{"compound": "Zn migration along the hcp Ru (11-21)[1-100] symmetric tilt GB", "method": "PBEsol", "remark": "the same calculation in r2SCAN missed its lab check", "E_m(Zn_Ru–V_Ru) along [1-100] [eV]": 1.48, "E_m(Zn_Ru–V_Ru) along [11-2-6] [eV]": 1.48}